Calculated properties

r²SCAN+rVV10 run on bare Mo(110), reaction C4H10N* + H2 → BuNH2 + H* at a full inhibitor layer of butylamine (bound by BuNH2 → C4H10N* + ½ H2; 5.9 per nm²), 1.54 nm² cell finished: Bader partial charge on the reacting N atom in the transition-state structure = -1.16 e
r²SCAN+rVV10 run on TiN (100), bare, reaction Co(CO)3(NO) → O* + C3CoNO3* at a full inhibitor layer of butanethiol (bound by BuSH → C4H9S* + ½ H2; 5.6 per nm²), 1.78 nm² cell (remark: an unconfirmed saddle; the inhibitors move aside, over an unknown barrier; the reference layer relaxed to a lower form) finished: Bader partial charge on the reacting N atom in the transition-state structure = -0.84 e, Bader partial charge on the reacting O atom in the transition-state structure = -0.87 e